Relaxed structures from a DFT study of interstitial O at the Si core of the basal 30° Shockley partial in SiC (P63mc)

They can include metastable forms and reference structures, such as a clean host or a free molecule. Learned potentials proposed many of the starting structures, and made any amorphous part.

The defect in the perfect supercell (C448OSi448, charge -1, net moment 1 μB), relaxed in r2SCAN:
897
Lattice="18.6574 -20.1532 -1.5388 18.6574 20.1532 1.5388 0 0 12.3107" pbc="T T T"
Si 17.727 -17.607 0.014
C 17.756 -15.714 0.018
Si 15.985 -15.108 0.005
Si 21.32 -15.118 0.007
C 15.985 -13.219 0.003
C 21.323 -13.222 0.007
Si 14.211 -12.594 0.001
Si 19.545 -12.595 0.003
Si 24.877 -12.595 0.005
C 14.212 -10.699 0.001
C 19.545 -10.698 0.003
C 24.877 -10.7 0.003
Si 10.66 -10.08 0
Si 15.99 -10.077 0.001
Si 21.322 -10.078 0.003
Si 26.654 -10.079 0.002
C 10.662 -8.192 0
C 15.991 -8.188 0.001
C 21.323 -8.188 0.002
C 26.654 -8.19 0.001
Si 7.112 -7.568 -0.001
Si 12.438 -7.56 0.001
Si 17.769 -7.559 0.001
Si 23.1 -7.559 0.001
Si 28.431 -7.559 0
C 7.119 -5.681 -0.001
C 12.44 -5.665 0.001
C 17.769 -5.663 0.001
C 23.1 -5.664 0
C 28.43 -5.665 -0.002
Si 5.343 -5.06 -0.002
Si 10.663 -5.043 0.001
Si 15.992 -5.041 0.001
Si 21.323 -5.041 0.001
Si 26.654 -5.041 -0.001
Si 31.986 -5.04 -0.003
C 5.357 -3.192 -0.002
C 10.666 -3.155 0.001
C 15.994 -3.152 0.001
C 21.323 -3.152 0
C 26.652 -3.153 -0.001
C 31.984 -3.153 -0.004
Si 3.585 -2.559 -0.002
Si 8.888 -2.524 0.001
Si 14.216 -2.522 0.001
Si 19.546 -2.522 0.001
Si 24.877 -2.522 0
Si 30.209 -2.521 -0.002
C 3.661 -0.72 -0.004
C 8.893 -0.629 0.002
C 14.218 -0.627 0.001
C 19.546 -0.627 0
C 24.875 -0.627 0
C 30.204 -0.627 -0.002
C 35.548 -0.615 -0.009
Si 5.358 -0.028 0.002
Si 10.665 -0.005 0.002
Si 15.993 -0.004 0.001
Si 21.322 -0.004 0
Si 26.652 -0.004 -0.001
Si 18.657 -20.147 1.533
C 18.653 -18.252 1.541
C 15.094 -15.737 1.543
Si 18.65 -15.102 1.549
C 13.322 -13.226 1.54
C 18.654 -13.214 1.545
C 23.991 -13.221 1.547
Si 16.877 -12.592 1.541
Si 22.211 -12.595 1.544
C 11.548 -10.703 1.539
C 16.878 -10.697 1.541
C 22.212 -10.698 1.543
Si 13.325 -10.078 1.54
Si 18.657 -10.077 1.541
Si 23.988 -10.078 1.542
C 7.998 -8.196 1.54
C 13.326 -8.19 1.54
C 18.657 -8.188 1.541
C 23.988 -8.189 1.541
C 29.319 -8.191 1.538
Si 9.774 -7.562 1.539
Si 15.103 -7.559 1.54
Si 20.434 -7.559 1.54
Si 25.765 -7.559 1.54
C 9.777 -5.668 1.54
C 15.105 -5.664 1.54
C 20.434 -5.663 1.54
C 25.765 -5.664 1.538
C 31.095 -5.665 1.536
Si 7.999 -5.045 1.538
Si 13.328 -5.041 1.54
Si 18.658 -5.041 1.54
Si 23.988 -5.041 1.539
Si 29.32 -5.041 1.537
C 8.005 -3.158 1.54
C 13.329 -3.153 1.54
C 18.658 -3.152 1.539
C 23.988 -3.152 1.538
C 29.318 -3.153 1.536
Si 6.225 -2.529 1.538
Si 11.552 -2.523 1.54
Si 16.881 -2.522 1.54
Si 22.211 -2.522 1.539
Si 27.542 -2.522 1.537
Si 32.876 -2.518 1.534
C 6.242 -0.633 1.548
C 11.554 -0.628 1.541
C 16.882 -0.627 1.54
C 22.21 -0.627 1.539
C 27.539 -0.627 1.538
C 32.871 -0.625 1.536
Si 8.005 -0.006 1.546
Si 13.329 -0.004 1.541
Si 18.658 -0.004 1.539
Si 23.987 -0.004 1.538
Si 29.317 -0.003 1.537
Si 34.658 0.001 1.525
Si 2.667 0.051 1.459
C 8.005 1.885 1.547
C 13.33 1.885 1.541
C 18.658 1.885 1.539
C 23.986 1.885 1.538
C 29.312 1.886 1.538
Si 9.776 2.516 1.543
Si 15.105 2.516 1.54
Si 20.434 2.516 1.539
Si 25.763 2.516 1.538
Si 31.09 2.517 1.539
C 4.456 4.436 1.547
C 9.777 4.412 1.542
C 15.105 4.41 1.54
C 20.434 4.41 1.538
C 25.763 4.41 1.538
C 31.091 4.413 1.54
Si 7.997 5.035 1.544
Si 13.327 5.034 1.54
Si 18.657 5.034 1.539
Si 23.987 5.034 1.538
Si 29.316 5.035 1.539
C 7.997 6.925 1.543
C 13.327 6.923 1.54
C 18.657 6.921 1.538
C 23.987 6.921 1.538
C 29.316 6.924 1.539
Si 11.55 7.555 1.541
Si 16.88 7.553 1.538
Si 22.21 7.553 1.538
Si 27.54 7.554 1.539
C 11.55 9.449 1.54
C 16.88 9.447 1.538
C 22.211 9.445 1.537
C 27.541 9.447 1.539
Si 13.326 10.073 1.538
Si 18.657 10.071 1.537
Si 23.988 10.07 1.538
C 13.327 11.961 1.537
C 18.657 11.956 1.536
C 23.99 11.956 1.538
Si 15.104 12.594 1.536
Si 20.434 12.589 1.536
C 15.103 14.487 1.535
C 20.435 14.479 1.535
Si 18.657 15.108 1.533
C 18.656 16.986 1.529
Si 16.889 17.649 1.531
Si 20.441 -17.608 1.58
C 20.424 -15.714 1.558
C 0.871 -0.654 1.563
C 34.62 1.892 1.553
Si 4.458 2.543 1.574
C 2.717 1.981 1.653
Si 17.765 -17.633 3.078
C 17.762 -15.735 3.085
Si 15.987 -15.116 3.08
Si 21.319 -15.109 3.088
C 15.988 -13.225 3.08
C 21.324 -13.219 3.086
Si 14.213 -12.597 3.079
Si 19.545 -12.592 3.082
Si 24.877 -12.596 3.084
C 14.213 -10.701 3.079
C 19.546 -10.697 3.081
C 24.877 -10.7 3.082
Si 10.66 -10.08 3.078
Si 15.991 -10.077 3.079
Si 21.323 -10.077 3.081
Si 26.654 -10.079 3.08
C 10.662 -8.192 3.079
C 15.991 -8.188 3.079
C 21.323 -8.188 3.08
C 26.654 -8.19 3.078
Si 7.107 -7.561 3.077
Si 12.438 -7.56 3.079
Si 17.769 -7.558 3.079
Si 23.1 -7.559 3.079
Si 28.431 -7.559 3.077
C 7.109 -5.668 3.077
C 12.44 -5.665 3.079
C 17.769 -5.663 3.079
C 23.1 -5.664 3.078
C 28.43 -5.665 3.076
Si 5.33 -5.04 3.075
Si 10.663 -5.042 3.079
Si 15.993 -5.041 3.079
Si 21.323 -5.041 3.078
Si 26.654 -5.041 3.077
Si 31.985 -5.04 3.074
C 5.332 -3.154 3.075
C 10.666 -3.154 3.079
C 15.994 -3.152 3.079
C 21.323 -3.152 3.078
C 26.652 -3.153 3.076
C 31.983 -3.152 3.073
Si 3.552 -2.505 3.066
Si 8.887 -2.523 3.079
Si 14.216 -2.522 3.079
Si 19.546 -2.522 3.078
Si 24.876 -2.522 3.077
Si 30.208 -2.521 3.075
C 3.553 -0.616 3.062
C 8.895 -0.629 3.084
C 14.218 -0.627 3.079
C 19.546 -0.627 3.078
C 24.874 -0.627 3.077
C 30.203 -0.627 3.076
C 35.533 -0.622 3.074
Si 5.326 -0.004 3.075
Si 10.666 -0.004 3.082
Si 15.993 -0.004 3.079
Si 21.322 -0.004 3.078
Si 26.651 -0.004 3.076
Si 31.983 -0.002 3.073
C 5.352 1.889 3.096
C 10.667 1.885 3.082
C 15.994 1.885 3.079
C 21.322 1.884 3.078
C 26.649 1.885 3.077
C 31.97 1.887 3.081
Si 7.116 2.515 3.09
Si 12.44 2.516 3.08
Si 17.769 2.516 3.078
Si 23.098 2.516 3.077
Si 28.427 2.516 3.077
Si 33.745 2.518 3.083
C 7.113 4.414 3.085
C 12.44 4.411 3.08
C 17.769 4.41 3.078
C 23.098 4.41 3.077
C 28.427 4.411 3.077
Si 5.334 5.043 3.086
Si 10.662 5.035 3.081
Si 15.992 5.034 3.078
Si 21.322 5.034 3.077
Si 26.651 5.034 3.077
Si 31.979 5.037 3.079
C 10.662 6.924 3.08
C 15.992 6.922 3.078
C 21.322 6.921 3.077
C 26.651 6.922 3.078
Si 8.884 7.555 3.081
Si 14.215 7.554 3.078
Si 19.545 7.553 3.077
Si 24.875 7.553 3.077
Si 30.205 7.555 3.078
C 14.215 9.448 3.077
C 19.545 9.446 3.076
C 24.876 9.446 3.077
C 8.885 9.45 3.08
Si 10.661 10.074 3.079
Si 15.992 10.073 3.076
Si 21.322 10.071 3.076
Si 26.653 10.071 3.078
C 15.991 11.959 3.075
C 21.323 11.956 3.075
Si 12.439 12.594 3.076
Si 17.769 12.591 3.074
Si 23.1 12.589 3.077
C 17.768 14.482 3.073
C 23.103 14.478 3.076
Si 15.995 15.116 3.072
Si 21.324 15.108 3.075
C 15.994 17.003 3.07
C 21.328 16.986 3.072
Si 19.551 17.626 3.064
C 18.65 -18.265 4.62
Si 20.43 -17.638 4.628
C 15.096 -15.739 4.618
C 20.431 -15.738 4.625
Si 18.653 -15.117 4.622
C 13.323 -13.228 4.617
C 18.656 -13.224 4.62
C 23.989 -13.227 4.622
Si 16.879 -12.596 4.619
Si 22.212 -12.594 4.623
C 11.548 -10.703 4.617
C 16.88 -10.7 4.618
C 22.212 -10.699 4.621
Si 13.325 -10.079 4.617
Si 18.657 -10.077 4.619
Si 23.988 -10.078 4.62
C 7.996 -8.193 4.616
C 13.326 -8.19 4.617
C 18.657 -8.187 4.618
C 23.988 -8.188 4.618
C 29.319 -8.191 4.616
Si 9.772 -7.56 4.617
Si 15.103 -7.559 4.618
Si 20.434 -7.558 4.618
Si 25.765 -7.559 4.617
C 9.774 -5.666 4.617
C 15.105 -5.664 4.618
C 20.435 -5.663 4.617
C 25.765 -5.664 4.616
C 31.094 -5.666 4.613
Si 7.995 -5.041 4.616
Si 13.327 -5.041 4.618
Si 18.658 -5.041 4.617
Si 23.988 -5.041 4.617
Si 29.319 -5.041 4.614
C 7.998 -3.154 4.617
C 13.329 -3.153 4.618
C 18.658 -3.152 4.617
C 23.988 -3.152 4.616
C 29.317 -3.153 4.614
Si 6.217 -2.52 4.614
Si 11.552 -2.522 4.618
Si 16.881 -2.522 4.617
Si 22.211 -2.522 4.617
Si 27.541 -2.522 4.615
Si 32.873 -2.52 4.611
C 0.887 -0.624 4.608
C 6.223 -0.626 4.619
C 11.555 -0.628 4.62
C 16.882 -0.627 4.617
C 22.21 -0.627 4.617
C 27.538 -0.628 4.615
C 32.867 -0.626 4.613
Si 2.669 -0.002 4.602
Si 7.997 -0.005 4.62
Si 13.329 -0.004 4.619
Si 18.658 -0.004 4.617
Si 23.987 -0.004 4.616
Si 29.315 -0.003 4.614
Si 34.647 -0.001 4.61
C 2.664 1.891 4.646
C 8.006 1.885 4.626
C 13.33 1.885 4.619
C 18.658 1.885 4.617
C 23.985 1.884 4.616
C 29.31 1.886 4.617
C 34.641 1.89 4.618
Si 4.442 2.516 4.627
Si 9.777 2.515 4.622
Si 15.105 2.516 4.618
Si 20.434 2.516 4.616
Si 25.762 2.516 4.616
Si 31.087 2.517 4.617
C 4.441 4.416 4.623
C 9.776 4.412 4.621
C 15.105 4.41 4.617
C 20.434 4.41 4.616
C 25.762 4.41 4.616
C 31.089 4.413 4.618
Si 7.997 5.035 4.622
Si 13.327 5.035 4.618
Si 18.657 5.034 4.616
Si 23.987 5.034 4.616
Si 29.315 5.035 4.617
C 7.997 6.925 4.621
C 13.327 6.923 4.617
C 18.657 6.921 4.616
C 23.986 6.921 4.616
C 29.315 6.924 4.617
Si 11.55 7.555 4.618
Si 16.88 7.554 4.616
Si 22.21 7.553 4.616
Si 27.54 7.554 4.617
C 11.55 9.45 4.617
C 16.88 9.447 4.615
C 22.211 9.446 4.615
C 27.541 9.448 4.617
Si 13.327 10.073 4.616
Si 18.657 10.072 4.614
Si 23.988 10.072 4.616
C 13.326 11.961 4.615
C 18.657 11.957 4.613
C 23.989 11.958 4.616
Si 15.104 12.594 4.613
Si 20.434 12.591 4.614
C 15.103 14.487 4.611
C 20.434 14.481 4.613
Si 18.657 15.109 4.611
C 18.657 16.992 4.609
Si 16.884 17.636 4.608
C 31.981 -3.154 6.15
C 35.533 -0.626 6.148
Si 0 -0.003 6.144
C 17.767 14.482 6.149
Si 15.992 15.113 6.149
Si 21.322 15.116 6.15
C 15.991 17 6.148
C 21.324 17.002 6.148
Si 19.546 17.635 6.144
Si 17.759 -17.639 6.159
C 17.762 -15.739 6.158
Si 15.987 -15.117 6.157
Si 21.319 -15.116 6.162
C 15.989 -13.226 6.157
C 21.322 -13.225 6.16
Si 14.213 -12.597 6.156
Si 19.545 -12.594 6.158
Si 24.876 -12.598 6.16
C 14.214 -10.701 6.156
C 19.546 -10.698 6.157
C 24.877 -10.702 6.158
Si 10.66 -10.08 6.155
Si 15.991 -10.078 6.157
Si 21.323 -10.078 6.159
Si 26.654 -10.08 6.157
C 10.661 -8.191 6.155
C 15.992 -8.189 6.156
C 21.323 -8.188 6.157
C 26.654 -8.19 6.156
Si 7.107 -7.56 6.154
Si 12.438 -7.559 6.156
Si 17.769 -7.558 6.157
Si 23.1 -7.559 6.157
Si 28.43 -7.56 6.155
C 7.108 -5.667 6.155
C 12.439 -5.665 6.156
C 17.77 -5.663 6.157
C 23.1 -5.664 6.156
C 28.43 -5.665 6.154
Si 5.329 -5.04 6.154
Si 10.662 -5.042 6.156
Si 15.993 -5.041 6.156
Si 21.323 -5.041 6.156
Si 26.654 -5.041 6.155
Si 31.984 -5.041 6.151
C 5.331 -3.154 6.154
C 10.664 -3.153 6.156
C 15.994 -3.152 6.156
C 21.323 -3.152 6.156
C 26.652 -3.153 6.154
Si 3.551 -2.519 6.151
Si 8.885 -2.522 6.156
Si 14.217 -2.522 6.156
Si 19.546 -2.522 6.156
Si 24.876 -2.522 6.155
Si 30.206 -2.522 6.152
C 3.553 -0.626 6.152
C 8.89 -0.628 6.158
C 14.219 -0.627 6.157
C 19.546 -0.627 6.156
C 24.874 -0.628 6.155
C 30.201 -0.627 6.152
Si 5.329 -0.005 6.157
Si 10.664 -0.004 6.158
Si 15.994 -0.004 6.156
Si 21.322 -0.004 6.155
Si 26.651 -0.004 6.154
Si 31.979 -0.003 6.151
C 5.332 1.886 6.167
C 10.668 1.885 6.16
C 15.994 1.885 6.156
C 21.322 1.884 6.155
C 26.648 1.885 6.155
C 31.975 1.887 6.154
Si 7.108 2.514 6.162
Si 12.441 2.516 6.158
Si 17.77 2.516 6.156
Si 23.098 2.515 6.155
Si 28.425 2.516 6.155
Si 33.755 2.517 6.155
C 7.108 4.412 6.161
C 12.44 4.411 6.157
C 17.769 4.41 6.155
C 23.098 4.41 6.155
C 28.425 4.411 6.155
Si 5.328 5.034 6.162
Si 10.662 5.035 6.158
Si 15.992 5.034 6.156
Si 21.322 5.034 6.155
Si 26.651 5.034 6.155
Si 31.98 5.036 6.156
C 10.662 6.924 6.158
C 15.992 6.922 6.155
C 21.322 6.921 6.154
C 26.651 6.922 6.155
Si 8.885 7.555 6.159
Si 14.215 7.554 6.156
Si 19.545 7.553 6.154
Si 24.875 7.553 6.155
Si 30.205 7.555 6.156
C 14.215 9.448 6.155
C 19.546 9.445 6.153
C 24.876 9.447 6.154
C 8.885 9.45 6.158
Si 10.661 10.073 6.156
Si 15.992 10.072 6.154
Si 21.323 10.072 6.154
Si 26.652 10.073 6.155
C 15.991 11.959 6.152
C 21.323 11.958 6.153
Si 12.438 12.594 6.153
Si 17.769 12.591 6.151
Si 23.099 12.593 6.153
C 23.1 14.486 6.153
C 18.638 -18.273 7.701
Si 20.403 -17.628 7.675
C 15.095 -15.738 7.694
C 20.422 -15.732 7.697
Si 18.647 -15.107 7.696
C 13.322 -13.227 7.695
C 18.655 -13.218 7.695
C 23.989 -13.227 7.699
Si 16.877 -12.594 7.696
Si 22.21 -12.598 7.7
C 11.548 -10.703 7.694
C 16.879 -10.698 7.696
C 22.212 -10.701 7.697
Si 13.325 -10.079 7.695
Si 18.657 -10.078 7.697
Si 23.988 -10.079 7.697
C 7.996 -8.193 7.693
C 13.326 -8.19 7.694
C 18.657 -8.188 7.696
C 23.988 -8.189 7.695
C 29.319 -8.191 7.694
Si 9.772 -7.56 7.694
Si 15.103 -7.559 7.695
Si 20.434 -7.559 7.696
Si 25.765 -7.56 7.695
C 9.774 -5.666 7.694
C 15.105 -5.664 7.695
C 20.434 -5.664 7.695
C 25.765 -5.665 7.694
C 31.095 -5.666 7.691
Si 7.996 -5.042 7.694
Si 13.328 -5.041 7.695
Si 18.658 -5.041 7.695
Si 23.988 -5.041 7.694
Si 29.319 -5.041 7.692
C 7.998 -3.155 7.694
C 13.329 -3.153 7.695
C 18.658 -3.152 7.695
C 23.988 -3.152 7.694
C 29.317 -3.153 7.692
Si 6.218 -2.522 7.694
Si 11.552 -2.522 7.695
Si 16.881 -2.522 7.695
Si 22.211 -2.522 7.694
Si 27.542 -2.522 7.693
Si 32.871 -2.522 7.688
C 0.883 -0.633 7.671
C 6.223 -0.628 7.696
C 11.556 -0.628 7.695
C 16.882 -0.627 7.695
C 22.21 -0.627 7.694
C 27.538 -0.628 7.693
C 32.862 -0.628 7.687
Si 2.664 -0.013 7.7
Si 7.997 -0.006 7.696
Si 13.329 -0.004 7.695
Si 18.658 -0.004 7.695
Si 23.987 -0.004 7.694
Si 29.316 -0.004 7.692
Si 34.64 -0.004 7.686
C 2.66 1.883 7.7
C 8.003 1.884 7.698
C 13.33 1.885 7.696
C 18.658 1.885 7.695
C 23.985 1.884 7.694
C 29.311 1.885 7.692
C 34.637 1.887 7.692
Si 4.438 2.513 7.707
Si 9.776 2.515 7.697
Si 15.105 2.516 7.695
Si 20.434 2.516 7.694
Si 25.762 2.516 7.694
Si 31.088 2.516 7.692
C 4.44 4.412 7.703
C 9.775 4.411 7.697
C 15.105 4.41 7.695
C 20.434 4.41 7.694
C 25.762 4.41 7.694
C 31.089 4.412 7.694
Si 7.996 5.034 7.698
Si 13.327 5.034 7.696
Si 18.657 5.034 7.694
Si 23.987 5.034 7.694
Si 29.315 5.035 7.694
C 7.997 6.924 7.698
C 13.327 6.923 7.695
C 18.657 6.921 7.693
C 23.986 6.921 7.693
C 29.315 6.924 7.694
Si 11.55 7.554 7.696
Si 16.88 7.553 7.694
Si 22.21 7.553 7.693
Si 27.54 7.554 7.694
C 11.55 9.449 7.695
C 16.88 9.447 7.693
C 22.211 9.446 7.692
C 27.541 9.448 7.694
Si 13.326 10.073 7.694
Si 18.658 10.071 7.691
Si 23.987 10.072 7.693
C 13.326 11.961 7.692
C 18.658 11.956 7.689
C 23.988 11.959 7.692
Si 15.103 12.592 7.691
Si 20.434 12.592 7.69
C 15.101 14.485 7.688
C 20.434 14.484 7.689
Si 18.656 15.109 7.686
C 18.655 16.996 7.682
Si 16.88 17.632 7.686
Si 17.732 -17.609 9.236
C 17.756 -15.716 9.226
Si 15.984 -15.109 9.232
Si 21.316 -15.125 9.248
C 15.985 -13.22 9.234
C 21.322 -13.228 9.237
Si 14.211 -12.595 9.234
Si 19.545 -12.597 9.238
Si 24.877 -12.596 9.236
C 14.212 -10.7 9.234
C 19.546 -10.7 9.235
C 24.877 -10.7 9.235
Si 10.66 -10.08 9.233
Si 15.99 -10.077 9.235
Si 21.322 -10.079 9.236
Si 26.654 -10.079 9.235
C 10.662 -8.192 9.232
C 15.991 -8.188 9.234
C 21.323 -8.189 9.235
C 26.654 -8.19 9.234
Si 7.108 -7.562 9.232
Si 12.438 -7.56 9.233
Si 17.769 -7.559 9.235
Si 23.1 -7.559 9.234
Si 28.431 -7.56 9.233
C 7.11 -5.67 9.233
C 12.44 -5.665 9.233
C 17.769 -5.664 9.234
C 23.1 -5.664 9.233
C 28.43 -5.665 9.232
Si 5.331 -5.044 9.232
Si 10.663 -5.042 9.233
Si 15.992 -5.041 9.234
Si 21.323 -5.041 9.234
Si 26.654 -5.041 9.232
Si 31.985 -5.041 9.23
C 5.334 -3.159 9.232
C 10.666 -3.154 9.233
C 15.994 -3.152 9.234
C 21.323 -3.152 9.233
C 26.652 -3.153 9.232
C 31.983 -3.153 9.229
Si 3.552 -2.523 9.232
Si 8.888 -2.524 9.233
Si 14.216 -2.522 9.234
Si 19.546 -2.522 9.234
Si 24.877 -2.522 9.233
Si 30.207 -2.522 9.231
C 3.555 -0.635 9.233
C 8.895 -0.629 9.232
C 14.218 -0.627 9.234
C 19.546 -0.627 9.234
C 24.875 -0.627 9.233
C 30.202 -0.627 9.231
C 35.519 -0.632 9.216
Si 5.325 -0.013 9.24
Si 10.666 -0.005 9.233
Si 15.993 -0.004 9.234
Si 21.322 -0.004 9.233
Si 26.652 -0.004 9.232
Si 31.981 -0.003 9.23
C 5.343 1.882 9.239
C 10.666 1.885 9.236
C 15.994 1.885 9.234
C 21.322 1.884 9.233
C 26.649 1.885 9.232
C 31.971 1.886 9.228
Si 7.114 2.513 9.238
Si 12.44 2.516 9.235
Si 17.769 2.516 9.233
Si 23.098 2.515 9.233
Si 28.427 2.516 9.232
Si 33.747 2.517 9.23
C 7.11 4.411 9.238
C 12.44 4.411 9.235
C 17.769 4.41 9.233
C 23.098 4.41 9.233
C 28.427 4.411 9.233
Si 5.331 5.035 9.24
Si 10.662 5.034 9.236
Si 15.992 5.034 9.233
Si 21.322 5.034 9.232
Si 26.651 5.034 9.233
Si 31.979 5.036 9.233
C 10.662 6.924 9.235
C 15.992 6.922 9.233
C 21.322 6.921 9.232
C 26.651 6.922 9.232
Si 8.884 7.554 9.236
Si 14.215 7.554 9.234
Si 19.545 7.553 9.232
Si 24.875 7.553 9.232
Si 30.205 7.555 9.233
C 8.885 9.45 9.235
C 14.214 9.447 9.233
C 19.546 9.446 9.231
C 24.876 9.447 9.231
Si 10.661 10.073 9.234
Si 15.991 10.071 9.232
Si 21.323 10.071 9.231
Si 26.652 10.072 9.232
C 15.99 11.957 9.23
C 21.323 11.957 9.229
Si 12.438 12.593 9.231
Si 17.767 12.586 9.226
Si 23.099 12.592 9.231
C 17.764 14.473 9.22
C 23.1 14.484 9.231
Si 15.991 15.109 9.226
Si 21.321 15.11 9.229
C 15.987 16.996 9.223
C 21.322 16.995 9.227
Si 19.542 17.624 9.223
C 0.838 -0.719 10.676
C 2.72 1.958 10.683
C 18.645 16.962 10.745
Si 18.643 20.126 10.747
C 18.532 -18.171 10.784
Si 20.4 -17.666 10.833
C 15.099 -15.736 10.774
C 20.428 -15.732 10.784
Si 18.653 -15.118 10.777
C 13.322 -13.227 10.773
C 18.653 -13.222 10.775
C 23.991 -13.22 10.776
Si 16.878 -12.594 10.774
Si 22.209 -12.598 10.777
C 11.548 -10.703 10.772
C 16.878 -10.698 10.773
C 22.211 -10.7 10.774
Si 13.324 -10.078 10.773
Si 18.657 -10.078 10.774
Si 23.988 -10.079 10.774
C 7.998 -8.197 10.77
C 13.326 -8.189 10.772
C 18.657 -8.188 10.773
C 23.988 -8.189 10.773
C 29.319 -8.191 10.772
Si 9.774 -7.562 10.771
Si 15.103 -7.559 10.773
Si 20.434 -7.559 10.773
Si 25.765 -7.56 10.773
C 9.777 -5.669 10.771
C 15.105 -5.664 10.773
C 20.434 -5.664 10.773
C 25.765 -5.665 10.771
C 31.095 -5.666 10.769
Si 8 -5.046 10.772
Si 13.328 -5.041 10.773
Si 18.658 -5.041 10.773
Si 23.988 -5.041 10.772
Si 29.32 -5.041 10.77
C 8.005 -3.159 10.771
C 13.329 -3.153 10.773
C 18.658 -3.152 10.773
C 23.988 -3.153 10.772
C 29.318 -3.153 10.77
Si 6.225 -2.531 10.772
Si 11.552 -2.523 10.773
Si 16.881 -2.522 10.773
Si 22.211 -2.522 10.772
Si 27.542 -2.522 10.771
Si 32.876 -2.519 10.768
C 6.243 -0.635 10.766
C 11.555 -0.628 10.773
C 16.882 -0.627 10.773
C 22.21 -0.627 10.772
C 27.539 -0.627 10.771
C 32.868 -0.626 10.767
Si 2.637 -0.043 10.821
Si 8.005 -0.007 10.77
Si 13.329 -0.004 10.773
Si 18.658 -0.004 10.772
Si 23.987 -0.004 10.771
Si 29.317 -0.004 10.77
Si 34.655 -0.003 10.772
C 8.002 1.884 10.778
C 13.33 1.885 10.774
C 18.658 1.885 10.772
C 23.986 1.884 10.771
C 29.313 1.885 10.771
C 34.623 1.89 10.761
Si 4.48 2.525 10.789
Si 9.775 2.515 10.776
Si 15.105 2.516 10.773
Si 20.434 2.516 10.772
Si 25.763 2.516 10.771
Si 31.091 2.516 10.771
C 4.45 4.42 10.784
C 9.776 4.411 10.775
C 15.105 4.41 10.772
C 20.434 4.41 10.771
C 25.763 4.41 10.771
C 31.091 4.412 10.772
Si 7.997 5.034 10.777
Si 13.327 5.034 10.773
Si 18.657 5.034 10.772
Si 23.987 5.034 10.771
Si 29.317 5.035 10.772
C 7.997 6.925 10.775
C 13.327 6.923 10.773
C 18.657 6.921 10.771
C 23.987 6.921 10.771
C 29.316 6.924 10.772
Si 11.55 7.554 10.774
Si 16.88 7.553 10.771
Si 22.21 7.553 10.771
Si 27.54 7.554 10.771
C 11.55 9.449 10.773
C 16.88 9.446 10.771
C 22.211 9.446 10.77
C 27.541 9.447 10.771
Si 13.326 10.073 10.771
Si 18.657 10.071 10.77
Si 23.988 10.071 10.77
C 13.326 11.961 10.77
C 18.656 11.956 10.767
C 23.989 11.957 10.769
Si 15.104 12.593 10.769
Si 20.434 12.588 10.768
C 15.103 14.486 10.767
C 20.433 14.476 10.765
Si 18.652 15.094 10.757
Si 16.879 17.625 10.762
O 1.835 0.736 12.209
Si 31.984 -0.003 12.308
Si 0.067 0.052 12.267
C 5.337 1.879 12.332
C 10.666 1.885 12.314
C 15.993 1.885 12.312
C 21.322 1.884 12.311
C 26.65 1.885 12.31
C 31.974 1.887 12.31
Si 7.111 2.513 12.321
Si 12.44 2.516 12.313
Si 17.769 2.516 12.311
Si 23.098 2.516 12.31
Si 28.427 2.516 12.31
Si 33.754 2.518 12.311
C 7.112 4.412 12.316
C 12.44 4.411 12.312
C 17.769 4.41 12.311
C 23.098 4.41 12.31
C 28.427 4.411 12.311
Si 5.336 5.045 12.321
Si 10.662 5.035 12.314
Si 15.992 5.034 12.311
Si 21.322 5.034 12.31
Si 26.652 5.034 12.31
Si 31.982 5.036 12.311
C 10.662 6.924 12.313
C 15.992 6.922 12.311
C 21.322 6.921 12.31
C 26.651 6.922 12.31
Si 8.884 7.555 12.314
Si 14.215 7.554 12.311
Si 19.545 7.553 12.31
Si 24.875 7.553 12.31
Si 30.205 7.555 12.311
C 14.214 9.448 12.31
C 19.545 9.445 12.309
C 24.876 9.446 12.309
C 8.885 9.45 12.313
Si 10.661 10.073 12.312
Si 15.991 10.072 12.309
Si 21.322 10.07 12.309
Si 26.653 10.07 12.309
C 15.991 11.958 12.308
C 21.323 11.955 12.308
Si 12.439 12.594 12.309
Si 17.768 12.589 12.307
Si 23.1 12.587 12.308
C 17.767 14.479 12.304
C 23.103 14.476 12.308
Si 15.994 15.114 12.306
Si 21.324 15.103 12.305
C 15.992 16.999 12.305
C 21.325 16.98 12.305
Si 19.531 17.595 12.28
